compound; symmetry; method; remark; result
Ga2YSb; P4/mmm; MS1; doubtful: it includes the strain energy of another functional's geometry; enthalpy of formation -0.56 eV atom⁻¹
PbFeNbLi; F-43m; PBEsol+DMFT; -; "long-time d-shell moment in the paramagnet (maximum over sites) 0.063 Bohr magnetons; maximum short-time (τ = 0) d-shell moment 1.759 Bohr magnetons"